PBE0-D3(BJ)//ωB97X-D3(BJ) predicts that the gas-phase dissociative electron attachment e⁻ + Cu(OMe) → Cu⁻ + OCH3 (remark: not checked against measurements) has a 0 K thermochemical threshold energy of 1.14 eV.

PBE0-D3(BJ)//ωB97X-D3(BJ) predicts that F⁻ formation via the gas-phase ion-pair process AlF + e → F⁻ + Al⁺ + e (remark: not checked against measurements) has a 0 K thermochemical threshold energy of 9.57 eV.

r2SCAN-D4//ωB97X-D3(BJ) gives the gas-phase ion-pair formation e⁻ + PCl2(NEt2) → PCl2⁻ + NEt2⁺ (rearranged) + e⁻ (remark: not checked against measurements) a 0 K thermochemical threshold energy of 6.60 eV.

r2SCAN-D4//ωB97X-D3(BJ) gives the gas-phase dissociative ionization e⁻ + InMe(NEtMe) → In(NEtMe)⁺ + CH3 + 2 e⁻ (remark: not checked against measurements) a 0 K thermochemical threshold energy of 7.46 eV.

B2GP-PLYP-D3(BJ)//ωB97X-D3(BJ) gives dissociative electron ionisation of an isolated Ge(O)H molecule giving neutral GeO, H⁺ and 2 outgoing electrons (remark: not checked against measurements) a 0 K thermochemical threshold energy of 13.98 eV.

PBE0-D3(BJ)//ωB97X-D3(BJ) gives the gas-phase dissociative electron attachment e⁻ + InMe2(SiH3) → InMe(SiH3) + CH3⁻ (remark: not checked against measurements) a 0 K thermochemical threshold energy of 2.64 eV.

PBE0-D3(BJ)//ωB97X-D3(BJ) predicts that gas-phase Mo(CO)3(NH3)⁺ production via e⁻ + Mo(CO)4(NH3) → Mo(CO)3(NH3)⁺ + CO + 2e⁻ (remark: not checked against measurements) has a 0 K thermochemical threshold energy of 8.90 eV.

CCSD(T)//ωB97X-D3(BJ) predicts that the gas-phase dissociative ionization e⁻ + MoCpF → MoCp⁺ + F + 2 e⁻ (remark: not checked against measurements; some of this molecule's thresholds have a large triples correction) has a 0 K thermochemical threshold energy of 12.35 eV.

r2SCAN-D4//ωB97X-D3(BJ) predicts that the gas-phase dissociative ionization e⁻ + Ru(iPrCp)2 → Ru(iPrCp)⁺ + iPrCp + 2 e⁻ (remark: not checked against measurements) has a 0 K thermochemical threshold energy of 11.34 eV.

PBE0-D3(BJ)//ωB97X-D3(BJ) predicts that the gas-phase ion-pair formation e⁻ + triaz → (CH3)2CHNN⁻ (as loosely held pieces) + NiPr⁺ (rearranged) + e⁻ (parent molecule: the neutral radical of the 1,3-diisopropyltriazenido ligand) (remark: not checked against measurements) has a 0 K thermochemical threshold energy of 7.75 eV.

B2GP-PLYP-D3(BJ)//ωB97X-D3(BJ) gives the gas-phase dissociative ionization e⁻ + GeMe3(tBu) → GeMe2(tBu)⁺ + CH3 + 2 e⁻ (remark: not checked against measurements) a 0 K thermochemical threshold energy of 9.48 eV.

CCSD(T)//ωB97X-D3(BJ) gives the gas-phase dissociative ionization e⁻ + SiHEt → SiEt + H⁺ + 2 e⁻ (remark: not checked against measurements) a 0 K thermochemical threshold energy of 16.79 eV.